Computed values

- anatase TiO2 [I41/amd], Co on Ti's site, net spin 2 μB at charge +1 and 1 μB at charge 0: HSE06 (remark: the same atoms are lower as another defect; the carrier changes its orbital on the way; the host also self-traps holes; from an extrapolated curve; such barriers missed their lab check, and real ones can be far lower) classical hole capture barrier at charge 0 from the configuration coordinate diagram 0.03 eV, Marcus-theory energy barrier to hole capture, initial charge 0 0.02 eV
- W [Pm-3n], A15 structure, in tension along [110], other stresses relaxed: r2SCAN strain perpendicular to both the pulling direction and [001] at 15% axial extension -6.1 %
- SiHCl3 adsorbed on a silicon-terminated NbSi2(10-12) slab precovered with 16.9 niobium atoms per nm², surface cell area 1.53 nm²: optB88-vdW//rev-vdW-DF2 (remark: the same calculation in rev-vdW-DF2 missed its lab check on clean surfaces; the surface itself rearranges; the layer rearranges into a lower form than its reference; an adsorbed state may be short-lived; it may split as it lands; the layer is metastable) adsorption energy, with more negative values meaning stronger binding -1.00 eV
- PH3 on clean Ru(10-10), adsorbed without dissociation, 1.09/nm²: r2SCAN+rVV10 (remark: at best metastable, as a reacted form is lower in r2SCAN+rVV10) slab deformation energy 0.03 eV, ΔE_def of the adsorbate 0.04 eV, interaction energy (E_int) of the distorted fragments, adsorbate and surface -1.99 eV, nonlocal correlation contribution to the adsorption energy (dispersion) -0.24 eV, change in vibrational zero-point energy (ZPE) due to adsorption 0.08 eV, highest adsorbate harmonic frequency 2391 cm^-1
- In adatom at a close-packed Nb(110) step: transition-state theory on PBEsol (remark: the same calculation in r2SCAN+rVV10 missed its lab check on barriers) interlayer mass-transport rate per path, hopping mechanism, downward, at 25 °C 180 s⁻¹, interlayer mass-transport rate per path, hopping mechanism, downward, at 100 °C 18000 s⁻¹, interlayer mass-transport rate per path, hopping mechanism, downward, at 250 °C 3.5e+06 s⁻¹, interlayer mass-transport rate per path, hopping mechanism, downward, at 400 °C 6.6e+07 s⁻¹
- BPSG with an atomic ratio B:P:Si = 3:2:14 (modeled as Si28B6P4O75), reaction Si-O + CH3OH → Si-OCH3 + H-O of one molecule with one Si-O bond, a single typical 1.6 Å bond between the attacked Si (bound to 4 O) and the leaving O (bound to 2 Si, bond angle 138°): PBE0-D3(BJ) on r2SCAN+rVV10 geometries (remark: not checked against measurements; the glass is a bond-switching model) pre-reaction complex (PRC) formation energy from the free gas molecule and the empty glass host 0.24 eV
- wurtzite ZnO, Ag incorporated on the Zn sublattice complexed with N incorporated on the O sublattice, charge +2, spin 1, about Cs symmetry, nucleus: Ag with 1 N at 2.13 Å and 2 O at 2.25 Å, part of the defect, 2.13 Å from the atom with the most spin: DD-PBE0 on HSE06 geometries net spin within the atom's Voronoi cell 0.140 electrons
- Ti–O bond cleavage in Ti(OH)3-OTi(OH)3 (a cluster model of TiO2) by F⁻ in aqueous solution, with 6 more explicit water molecules and 1 mol dm⁻³ etchant, entering group attaches to the metal first, not the most favourable route found: r2SCAN-D4/SMD//B3LYP-D4 (remark: this method missed its lab check; the metal has fewer neighbors than in many solids, so may react far more easily than its film; the metal may hold too few waters; ωB97M-V's barriers on metals are below measured ones; forms with a further bridge, which can be much lower, were left out) Gibbs free energy barrier at 25 °C (largest rise from the reactants or any preceding minimum) 42.6 kJ/mol
- amorphous InZnO_x (In/Zn = 2/1), In atom (bonded to 6 O at 2.10 to 2.24 Å), defect-free, melt-quenched sample 8: LAK on r2SCAN geometries (remark: such values missed their lab check, which had only other elements; a learned potential made the glass) ¹¹⁵In C_Q 182 MHz
- 1H-MoTe2 monolayer, free-standing, with one top-side Te point vacancy and one V atom, adatom arriving from the upper side, at its relaxed position: r2SCAN+rVV10 V Bader charge 0.77 e, Hirshfeld spin population of V, N↑ − N↓ 1.92 μ_B, net magnetic moment (spin) 1 μ_B, minimum V–Mo separation 2.57 Å
- (0001) face of beta-Si3N4 bearing 6.0 OH and 6.0 NH species per square nanometre, Mg atom (bonded to 10 C, and to O of the surface) of intact adsorbed MgCp2, adsorption density 0.67 nm⁻²: PBEsol ΔSCF on r2SCAN+rVV10 geometries (remark: not checked against measurements; the surface is metastable, as it has a lower form) Mg 2p3/2 XPS shift relative to Mg bonded to 10 C in magnesocene vapor -0.33 eV
- amorphous In-Ga-Zn oxide (In:Ga:Zn = 3:2:1), Zn atom (bonded to 5 O; 3.33 Å from the defect) at interstitial H (charge +1; as a hydroxyl; nearest metals Ga at 2.2 Å, Ga at 2.4 Å, Zn at 2.5 Å, In at 3.0 Å and In at 3.0 Å): r2SCAN (remark: such values missed their lab check; a learned potential made the glass) ⁶⁷Zn NMR quadrupolar coupling parameter C_Q -30.7 MHz, EFG tensor asymmetry 0.62
- 2H-WSe2, P incorporated on the Se sublattice complexed with a Se-site vacancy, 2H, measured lattice constants, charge state -1, point group C1: PBEsol interatomic distance d_P–W from the defect P, averaged over 3 adjacent W atoms 2.436 Å
- Ni2Al3 [No. 164], He in an interstitial position, most favorable site, He coordination: 8 Al + 6 Ni, reference state: He(g): PBEsol on rescaled r2SCAN geometries (remark: not checked against measurements) E_sol (no ZPE) 1.51 eV, solution energy including r2SCAN zero-point energy 1.60 eV
- CH3CH(CH3)OH* dissociation to CH3CH(CH3)O* + H* on CO/Ir(111) with 7.8 CO species/nm², surface cell area 1.03 nm²: harmonic transition-state theory on r2SCAN+rVV10//rev-vdW-DF2 (remark: the same calculation in rev-vdW-DF2 missed its lab check on clean surfaces' barriers; the layer rearranges into a higher form than its reference, and a lower one may exist; any barrier to entering the layer is left out; may be too fast, as any rise to the separated fragments isn't counted) log10 of the reactive uptake coefficient at 300 °C, excluding site blocking by the layer -4.5
- Ti2AlN [P63/mmc], C trapped at a vacancy of N: r2SCAN (remark: not checked against measurements; the lowest interstitial has a host atom off its site, which may take a high barrier to reach; in the undisturbed crystal it would dissolve less, bind to vacancies more strongly and perhaps move faster) common logarithm of the vacancy content per matrix atom that puts half of the C in C–vacancy complexes at 100 °C -48.7, common logarithm of the vacancy content per matrix atom that puts half of the C in C–vacancy complexes at 400 °C -26.9, common logarithm of the vacancy content per matrix atom that puts half of the C in C–vacancy complexes at 800 °C -16.8
- (110) face of GaAs with no preadsorbed species, etch step *GaF + HF(g) → *GaF-F + H (on 1 As) (HF splitting its H-F bond; once the site has reacted with 1 HF), 1.35 nm² surface cell: rev-vdW-DF2//r2SCAN+rVV10 (remark: not checked against measurements) E_ads = E(surface + reactant) − E(surface) − E(reactant) -0.84 eV
- WSi2 [No. 139], V_Si–N complex, N coordinated by 1 Si and 4 W, vacancy formation energy included, N referenced to N2 gas and removed Si to elemental Si: r2SCAN (remark: not checked against measurements; vacancy energies converge slowly with the cell's size in this crystal) E_sol (no ZPE) 3.34 eV, E_sol (with ZPE) 3.35 eV
- a single S adatom on monolayer 1T-HfS2: HSE06//r2SCAN+rVV10 (remark: the same calculation in r2SCAN+rVV10 missed its lab check on barriers) E_d (hopping, easiest direction) 0.675 eV
- one Co ad-atom on Co(0001), θ_Cl = 1/4: RPBE (remark: the same calculation in r2SCAN+rVV10 missed its lab check on metal adatoms; the added element's arrangement is assumed; one such structure, met by chance) atomic adsorption energy with respect to the isolated atom, once incorporated into or reconstructing the surface -3.585 eV
- rhombohedral LaAlO3, O-site vacancy, total magnetization (μB): 0 for q = +2, 1 for q = +1: HSE06 (remark: such values missed their lab check) PL band width W(0 K) for electron capture by the +2 state 0.53 eV, PL FWHM (0 K, hole capture, initial charge +1) 0.52 eV
- ordered Hf0.5Zr0.5O2 [No. 7], C incorporated on the O sublattice complexed with C incorporated on the O sublattice, polar orthorhombic phase, Hf and Zr in alternate (001) planes, charge +4, at a 4-fold site of O, C1 symmetry, local vibrational mode: the 3rd highest of 4: HSE06 at r2SCAN's lattice (remark: its lab check passed, but had no case like this; the structure may be metastable in r2SCAN) vibrational frequency in the harmonic approximation 980 cm^-1
- interstitial O2 in amorphous Ga-Zn-O (Ga:Zn = 5:1), adjacent to a void, where the charge 0 state is a triplet O2 molecule with no metal bound to either O: DD-PBE0 (remark: a learned potential made the glass; not checked against measurements, and a related check on crystals missed; one site in one model) (0/-2) CTL below the CBM 1.45 eV, (0/-1) CTL below the CBM 1.47 eV, (-1/-2) CTL below the CBM 1.44 eV
- bond cleavage in adsorbed Si2Cl6 yielding SiCl2SiCl3* + Cl* on the Mo/Si termination of tetragonal MoSi2(110): harmonic transition-state theory on RPBE//rev-vdW-DF2 (remark: the barrier may be too low, as DFT didn't follow the whole path; it probably has a faster way to split) log10 k_fwd (s⁻¹) at 200 °C 11.8, log10 k_fwd (s⁻¹) at 300 °C 11.9, log10 k_fwd (s⁻¹) at 400 °C 12.0, log10 of the reverse rate constant in s⁻¹ at 300 °C, per site at unit coverages 2.2, log10 of the reactive sticking coefficient at 300 °C -5.5
- 4H-SiC, Be incorporated on the Si sublattice complexed with S incorporated on the C sublattice, lowest-energy structure taken separately for each charge: DD-r2SCAN (remark: not checked against measurements) lowest principal value of the defect elastic dipole, q = +1, Fermi energy at the valence-band maximum (expansion positive) 8.9 eV, intermediate principal component of the defect elastic dipole in charge state +1, Fermi energy at the valence-band maximum, positive for a defect that expands the host 10.2 eV, highest elastic dipole principal value for the defect with charge +1, Fermi level at the top of the valence band (expansion positive) 13.7 eV
- sublimation Mg2(C9H20NSi)4(s) → Mg2(C9H20NSi)4(g) (C9H20NSi has SMILES C[Si](C)(C)[N-]C1CCCCC1), molecular solid, P-1, 1 f.u. per primitive cell: r2SCAN+rVV10//rev-vdW-DF2 (remark: the same calculation in rev-vdW-DF2 missed its lab check on differences between like compounds) E_sub (no ZPE or thermal corrections) 211.0 kJ/mol, ΔH_subl at T = 298 K 210.4 kJ/mol
- the gas-phase ligand exchange Ir(hfac)(CO)2 + Al(CH3)3 → Ir(CH3)(CO)2 + Al(hfac)(CH3)2, hfac: hexafluoroacetylacetonate: transition-state theory with Eckart tunneling on PBE0-D3(BJ)//ωB97X-D3(BJ) (remark: not checked against measurements; overstated, as the saddle lies below the reactants; the pair may be trapped as a complex) log₁₀[k_∞(100 °C)/(cm³ molec⁻¹ s⁻¹)] -18.1, log₁₀[k_∞(200 °C)/(cm³ molec⁻¹ s⁻¹)] -17.6, log₁₀[k_∞(300 °C)/(cm³ molec⁻¹ s⁻¹)] -17.2, log₁₀[k_∞(400 °C)/(cm³ molec⁻¹ s⁻¹)] -16.9
- substitutional carbon (C_O) with additional hydrogen near the a-Al2O3/a-InGaZn4O7 heterointerface, 0.3 Å into the a-Al2O3 from interface 1: HISS (remark: one site in one model; includes a wider rearrangement of the stack; its depth differs with its charge; the passivant doesn't stay bonded at the defect; a nearby site is lower; a lower state of another sort isn't counted; an unsure charge correction; not checked against measurements) binding energy of H relative to a free H atom (positive if bound), Fermi level at the VBM of amorphous InGaZn4O7 5.27 eV, E_b(H) at E_F = midgap of a-InGaZn4O7 (vs. free H atom, E_b > 0 means bound) 3.58 eV
- amorphous InGaO_x (In/Ga = 1/5), O atom (bonded to 3 Ga; 3.82 Å from the defect) at an O vacancy holding one H (charge +1; as H on metal; the missing O was bonded to 3 Ga; nearest metals Ga at 1.8 Å, Ga at 1.9 Å, Ga at 2.2 Å, Ga at 3.6 Å and Ga at 3.8 Å): HSE06 on r2SCAN geometries (remark: such values missed their lab check; a learned potential made the glass) ¹⁷O quadrupole coupling constant (C_Q) 5.48 MHz
- amorphous In-Ga-Zn oxide (In:Ga:Zn = 4:1:1), O atom (bonded to 2 In and 2 Ga; 2.66 Å from the defect) at interstitial H (charge -1; as a hydroxyl; nearest metals Zn at 2.4 Å, In at 2.6 Å, In at 2.7 Å, In at 3.0 Å and In at 3.3 Å): LAK on r2SCAN geometries (remark: such values missed their lab check; a learned potential made the glass; metals trap two of the electrons, and in HSE06 such forms are almost never as stable as charge +1; includes a lasting rearrangement of the glass) ¹⁷O quadrupole coupling constant (C_Q) 1.76 MHz
- the reaction BH2F* → BH2* + F* on Pt(111): harmonic transition-state theory on optB88-vdW//rev-vdW-DF2 (remark: the same calculation in rev-vdW-DF2 missed its lab check on barriers; only an estimate, as no saddle converged; a reactant or product has no intact minimum) log10 of the reverse rate constant in s⁻¹ at 300 °C, per site at unit coverages 13.1
- bare tetragonal SrTiO3(001), SrO-ended, ordered monolayer of the carboxylic acid C19H38O2 (R-COOH → RCOO* + H*, R = octadecyl, H* on a surface anion), areal density 4.95 nm⁻², 3-molecule supercell: rev-vdW-DF2 (remark: this kind of calculation missed its lab check; such tilts were far too large) average inclination of the tails to the substrate normal 32 degrees